Simulation summary

Crystal	Space group	Method	Result
Cr1 N2 Ti1	P3m1	PET-OMat-S (machine-learned potential)	polycrystalline shear modulus in the Voigt-Reuss-Hill approximation 47.64 GPa; E_VRH 131.4 GPa; elastic modulus C11 278.5 GPa; elastic modulus C12 164.9 GPa; elastic modulus C13 146.4 GPa; elastic modulus C33 199.5 GPa
C1 Si7	P-43m	PET-MAD-S 1.6 (machine-learned potential)	polycrystalline shear modulus in the Voigt-Reuss-Hill approximation 66.85 GPa; E_VRH 165.8 GPa; elastic modulus C11 171.2 GPa; elastic modulus C12 73.55 GPa; elastic modulus C44 82.49 GPa; Poisson's ratio from the Hill-averaged bulk and shear moduli 0.240